When GeZrTi2O8 (Imm2, No. 44) is calculated with DFT-PBE, the volume is 11.1 Å³/atom.
We ran DFT-PBE on Y2ZrO5 (Cmcm) and found that its formation energy is -3.56 eV/atom.